First-principles data

1. LiScBr4 (lithium scandium bromide) (space group P2/m): r²SCAN+rVV10 heat of formation -1.9 eV per atom
2. intermetallic Zr4Ni3Al16 (space group P4/mmm): DFT-r2SCAN DOS at the Fermi level 0.40 per eV per atom
3. HfTaB4 (space group Immm): DFT-r2SCAN 5d-projected local density of states at the Fermi level per eV per hafnium atom 0.29, 5d-projected local density of states at the Fermi level per eV per tantalum atom 0.62, 2p-projected local density of states at the Fermi level per eV per boron atom 0.082
4. L-Mg2NF: r²SCAN shifted to the HSE06 gap ordinary refractive index at 589 nm 1.84, c-axis refractive index at 589 nm 1.89
5. C26H32N6NiO8 (space group P-1): r²SCAN+rVV10 effective mass of electrons at an angle of 2° to the crystallographic a axis 14 m0
6. Ba3NiRuIrO9 (space group P-3m1): r²SCAN+U calculated Eg (insulating spin channel) 0.88 eV
7. intermetallic Ti3V2Ga3 (space group P63/mcm): DFT-r2SCAN Vzz(Ti) -2.97 ×10²¹ V/m², electric field gradient asymmetry η at the titanium nucleus 0.36, Ti quadrupolar coupling magnitude 17.7 MHz, max. NQR freq. (Ti) 3.75 MHz, Vzz(V) -4.14 ×10²¹ V/m², electric field gradient asymmetry η at the vanadium nucleus 0.03
8. KCoTc2O8 (potassium cobalt technetium oxide) (space group P-3): r²SCAN+U occupation n_2p per O atom 4.8, centre of gravity of the occupied O 2p states with respect to the Fermi energy -5.42 eV